DFT results

- amorphous In-Ga oxide (In:Ga = 1:2), Ga atom (bonded to 5 O; 2.62 Å from the defect) at an O vacancy with one H 3.6 Å away (charge -1; as H on metal; the missing O was bonded to 1 In and 2 Ga; the metals nearest to the vacant site are In at 1.5 Å, Ga at 1.7 Å, In at 2.5 Å, Ga at 3.0 Å and Ga at 3.3 Å): DFT (r2SCAN) (remark: such values missed their lab check; a learned potential made the glass; metals trap two of the electrons, and in HSE06 such forms are almost never as stable as charge +1; the sign means little, as η is near 1) NQCC C_Q for Ga-71 22.3 MHz, EFG tensor asymmetry 0.98
- amorphous In-Ga-O with In:Ga = 3:1, Ga atom (bonded to 4 O; 3.65 Å from the defect) at an O vacancy holding one H (charge +1; as H on metal; the missing O was bonded to 2 In and 2 Ga; nearest metals Ga at 1.9 Å, In at 2.3 Å, Ga at 2.4 Å, In at 2.5 Å and Ga at 3.4 Å): HSE06 on r2SCAN geometries (remark: such values missed their lab check; a learned potential made the glass; the structure isn't a minimum in HSE06; includes a lasting rearrangement of the glass) NQCC C_Q for Ga-71 22.8 MHz
- amorphous In-Ga-O with In:Ga = 1:5, Ga atom (bonded to 5 O; 2.44 Å from the defect) at interstitial H (charge -1; as a hydroxyl; nearest metals Ga at 2.4 Å, Ga at 2.5 Å, Ga at 2.5 Å, Ga at 2.7 Å and Ga at 2.8 Å): LAK on r2SCAN geometries (remark: such values missed their lab check; a learned potential made the glass; metals trap two of the electrons, and in HSE06 such forms are almost never as stable as charge +1) NQCC C_Q for Ga-71 -25.6 MHz
- amorphous In-Ga-Zn-O (In:Ga:Zn = 3:1:1), Ga atom (bonded to 4 O at 1.85 to 1.86 Å), pristine, quenched model 7: LAK on r2SCAN geometries (remark: such values missed their lab check; a learned potential made the glass) NQCC C_Q for Ga-71 -13.7 MHz
- amorphous In-Ga-Zn oxide (In:Ga:Zn = 1:3:6), Ga atom (bonded to 4 O; 3.60 Å from the defect) at an O vacancy (charge 0; the missing O was bonded to 1 Ga and 3 Zn; nearest metals Zn at 1.7 Å, Zn at 1.7 Å, Zn at 1.9 Å, Ga at 2.1 Å and Ga at 3.3 Å): HSE06 on r2SCAN geometries (remark: such values missed their lab check; a learned potential made the glass) NQCC C_Q for Ga-71 9.7 MHz
- amorphous In-Ga-Zn-O (In:Ga:Zn = 2:1:1), Ga atom (with a share of the trapped electrons; neighbours O at 1.85, 1.90 and 1.90 Å; nearest metal Ga at 2.43 Å; 1.11 Å from the defect) at an O vacancy (charge 0; the missing O was bonded to 1 In and 2 Ga; nearest metals Ga at 1.1 Å, Ga at 1.7 Å, In at 2.6 Å, In at 3.0 Å and Zn at 3.3 Å): LAK on r2SCAN geometries (remark: such values missed their lab check; a learned potential made the glass) NQCC C_Q for Ga-71 27.1 MHz, EFG tensor asymmetry 0.68
- amorphous In-Ga oxide (In:Ga = 2:1), Ga atom (bonded to 4 O and 1 H; to 5 O without the defect; 1.79 Å from the defect) at an O vacancy holding one H (charge +1; as H on metal; the missing O was bonded to 1 In and 2 Ga; nearest metals Ga at 1.8 Å, Ga at 2.0 Å, In at 2.6 Å, In at 3.3 Å and In at 3.3 Å): DFT (r2SCAN) (remark: such values missed their lab check; a learned potential made the glass) NQCC C_Q for Ga-71 25.9 MHz, EFG tensor asymmetry 0.53
- amorphous In-Ga-Zn-O (In:Ga:Zn = 3:2:1), Ga atom (bonded to 5 O; 3.29 Å from the defect) at an O vacancy holding two H (charge 0; as two H on metals; the missing O was bonded to 3 In and 1 Ga; nearest metals In at 2.1 Å, Ga at 2.2 Å, In at 2.4 Å, In at 2.4 Å and Ga at 3.7 Å): LAK on r2SCAN geometries (remark: such values missed their lab check; a learned potential made the glass) NQCC C_Q for Ga-71 -29.7 MHz